NaLuO₂ in R-3m, rhombohedral was studied in DFT-r2SCAN, where its ρ equals 7.31 g/cm3, its decomposition energy ΔEd (compound minus competing phases) equals -141 meV per atom and its atomisation energy per atom equals 5.83 eV atom⁻¹.
Within DFT-r2SCAN, YbIr₄B in P6/mmm, hexagonal is found to have a ρ of 17.23 g/cm3, a decomposition energy ΔEd (compound minus competing phases) of 96 meV per atom, an atomisation energy per atom of 6.55 eV atom⁻¹ and a N(EF) of 1.28 per eV per atom.
BaFeO₃ in R3m, rhombohedral was studied in DFT-r2SCAN, where its ρ equals 6.16 g/cm3, its decomposition energy ΔEd (compound minus competing phases) equals -69 meV per atom and its atomisation energy per atom equals 5.31 eV atom⁻¹. In the lab, BaFeO3 (perovskite type) shows a density of 6.303 g/cm³ (X-ray cell volume).
CuAl in Cmcm, orthorhombic was studied in DFT-r2SCAN, where its ρ equals 5.65 g/cm3, its decomposition energy ΔEd (compound minus competing phases) equals 54 meV per atom, its atomisation energy per atom equals 3.93 eV atom⁻¹ and its N(EF) equals 0.24 per eV per atom. In the lab, CuAl (body-centered orthorhombic) shows a density of 5.13 g/cm³.
SrCu₂ZnOSe₂ in C2, monoclinic (ISPIN = 1) was studied in DFT-r2SCAN, where its ρ equals 6.11 g/cm3 and its atomisation energy per atom equals 3.85 eV atom⁻¹.
BaGeB₂O₆ in P1, triclinic was studied in DFT-r2SCAN, where its ρ equals 4.81 g/cm3, its decomposition energy ΔEd (compound minus competing phases) equals 51 meV per atom and its atomisation energy per atom equals 6.08 eV atom⁻¹.
Within r²SCAN+U, CuVF₅ in C2/c, monoclinic is found to have a ρ of 4.00 g/cm3 and a decomposition energy ΔEd (compound minus competing phases) of 13 meV per atom.
Rb₃Au₃P₂ in R-3m, rhombohedral was studied in r²SCAN+rVV10, where its ρ equals 6.68 g/cm3, its decomposition energy ΔEd (compound minus competing phases) equals -51 meV per atom and its atomisation energy per atom equals 3.18 eV atom⁻¹.
LiZnIn₃P₄ in P-4m2, tetragonal was studied in DFT-r2SCAN, where its ρ equals 4.47 g/cm3, its decomposition energy ΔEd (compound minus competing phases) equals 29 meV per atom and its atomisation energy per atom equals 3.08 eV atom⁻¹.
Pb₂Ge₅O₁₂ in R-3, rhombohedral was studied in r²SCAN+rVV10, where its ρ equals 5.86 g/cm3 and its atomisation energy per atom equals 4.88 eV atom⁻¹.
Within DFT-r2SCAN, BaIrIn₄ in Pmma, orthorhombic is found to have a ρ of 8.52 g/cm3, a decomposition energy ΔEd (compound minus competing phases) of 1 meV per atom, an atomisation energy per atom of 3.61 eV atom⁻¹ and a N(EF) of 0.29 per eV per atom.
K₂LiAlSb₂ in Ibam, orthorhombic was studied in DFT-PBE, where its ρ equals 3.21 g/cm3, its decomposition energy ΔEd (compound minus competing phases) equals -68 meV per atom and its atomisation energy per atom equals 2.56 eV atom⁻¹.
LiBe₂(BO₃)F₂ in C2, monoclinic was studied in DFT-r2SCAN, where its ρ equals 2.11 g/cm3, its decomposition energy ΔEd (compound minus competing phases) equals 46 meV per atom and its atomisation energy per atom equals 5.85 eV atom⁻¹.
Within r²SCAN+rVV10, KMgBr3 in Pm-3m is found to have a ρ of 3.45 g/cm3, a decomposition energy ΔEd (compound minus competing phases) of 60 meV per atom and an atomisation energy per atom of 3.22 eV atom⁻¹.
Cs₂AgHgCl₆ in I4/mmm, tetragonal was studied in r²SCAN+rVV10, where its ρ equals 4.51 g/cm3, its decomposition energy ΔEd (compound minus competing phases) equals 9 meV per atom and its atomisation energy per atom equals 2.78 eV atom⁻¹.
Within DFT-r2SCAN, Hf₆FeAl₂ in P-62m, hexagonal is found to have a ρ of 11.18 g/cm3, a decomposition energy ΔEd (compound minus competing phases) of 13 meV per atom, an atomisation energy per atom of 5.82 eV atom⁻¹ and a N(EF) of 0.89 per eV per atom.
Ag₂CdS₂ in I-42d, tetragonal was studied in r²SCAN+rVV10, where its ρ equals 5.42 g/cm3, its decomposition energy ΔEd (compound minus competing phases) equals 96 meV per atom and its atomisation energy per atom equals 3.05 eV atom⁻¹.
LiCo2O4 in Imma was studied in r²SCAN+U, where its ρ equals 4.95 g/cm3.
Within DFT-PBE, Sc₂Zr₅O₁₃ in Cm, monoclinic is found to have a ρ of 4.36 g/cm3 and an atomisation energy per atom of 7.39 eV atom⁻¹. Experiment gives Sc2Zr5O13 (R-3) a density of 5420 kg/m³.
Within r²SCAN+U, CeYSc₂O₆ in P2₁/m, monoclinic is found to have a ρ of 5.42 g/cm3 and a decomposition energy ΔEd (compound minus competing phases) of 18 meV per atom.
Na3ScO3 in P63/mcm was studied in DFT-r2SCAN, where its ρ equals 2.65 g/cm3, its decomposition energy ΔEd (compound minus competing phases) equals 122 meV per atom and its atomisation energy per atom equals 4.49 eV atom⁻¹.
rock-salt lanthanum mononitride in Fm-3m, cubic was studied in DFT-PBE, where its ρ equals 6.78 g/cm3, its decomposition energy ΔEd (compound minus competing phases) equals 12 meV per atom, its atomisation energy per atom equals 6.03 eV atom⁻¹ and its N(EF) equals 0.04 per eV per atom. Measurements on it find a density of 6.73 g/cm³ and a cohesive energy of 6.26 eV per atom.
Within DFT-r2SCAN, V₅O₁₂ in Imm2, orthorhombic is found to have a ρ of 3.77 g/cm3, a decomposition energy ΔEd (compound minus competing phases) of 165 meV per atom and an atomisation energy per atom of 5.72 eV atom⁻¹.
NaMn(CO₃)₂ in P-1, triclinic was studied in r²SCAN+U, where its ρ equals 3.15 g/cm3 and its decomposition energy ΔEd (compound minus competing phases) equals -47 meV per atom.
Within r²SCAN+U, Cd₂P₂O₇ (cadmium diphosphate) in C2/m, monoclinic is found to have a ρ of 4.82 g/cm3. In experiments on Cd2P2O7 (P-1), the density is 4.965 g/cm³.
CsBi2BS5 in P21/m was studied in r²SCAN+rVV10, where its ρ equals 5.13 g/cm3, its decomposition energy ΔEd (compound minus competing phases) equals 74 meV per atom and its atomisation energy per atom equals 3.70 eV atom⁻¹.
Within DFT-r2SCAN, MgNi₂Be in P4/mmm, tetragonal is found to have a ρ of 5.64 g/cm3, a decomposition energy ΔEd (compound minus competing phases) of 70 meV per atom, an atomisation energy per atom of 3.94 eV atom⁻¹ and a N(EF) of 0.27 per eV per atom.
LiCo₅ in C2/m, monoclinic was studied in DFT-PBE, where its ρ equals 7.61 g/cm3, its decomposition energy ΔEd (compound minus competing phases) equals 94 meV per atom, its atomisation energy per atom equals 4.36 eV atom⁻¹ and its N(EF) equals 0.95 per eV per atom.
ScTi3C4 in Pm-3m was studied in DFT-PBE, where its ρ equals 4.59 g/cm3, its decomposition energy ΔEd (compound minus competing phases) equals 103 meV per atom, its atomisation energy per atom equals 7.06 eV atom⁻¹ and its N(EF) equals 0.27 per eV per atom.
Within DFT-r2SCAN, La₂HgO₂Cl₄ in P-4m2, tetragonal is found to have a ρ of 5.23 g/cm3, a decomposition energy ΔEd (compound minus competing phases) of 52 meV per atom and an atomisation energy per atom of 4.69 eV atom⁻¹.
Within DFT-r2SCAN, NaAs in P2₁/c, monoclinic is found to have a ρ of 3.47 g/cm3, a decomposition energy ΔEd (compound minus competing phases) of -27 meV per atom and an atomisation energy per atom of 2.49 eV atom⁻¹.
Within DFT-r2SCAN, TlMnTe2 in R3m is found to have a ρ of 7.30 g/cm3, a decomposition energy ΔEd (compound minus competing phases) of 9 meV per atom, an atomisation energy per atom of 2.90 eV atom⁻¹ and a N(EF) of 0.35 per eV per atom.